| formula | theory | result |
|---|---|---|
| film of KNO3(11-20) (R3m) on CuGaS2(110) (I-42d) | r2SCAN+rVV10 | work of separation 0.375 J/m^2; minimum distance across the interface d_min 2.05 Å; interface dipole (ID) -1.66 eV |
| film of Nd2O2Se(01-11) (P-3m1) on PdS2(001) (Pbca) | r2SCAN+rVV10 | work of separation 0.505 J/m^2; minimum distance across the interface d_min 2.74 Å; interface dipole (ID) -0.000505 eV |
| film of SrZn2As2(0001) (P-3m1) on Ge2As2Te5(0001) (P-3m1) | r2SCAN+rVV10 | work of separation 0.555 J/m^2; minimum distance across the interface d_min 2.79 Å; interface dipole (ID) 0.251 eV |
| film of MoGe2(001) (Pnma) on Er(0001) (P63/mmc) | r2SCAN+rVV10 | work of separation 3.84 J/m^2; minimum distance across the interface d_min 2.79 Å; contact potential difference Φ(MoGe2) − Φ(Er) 1.98 eV |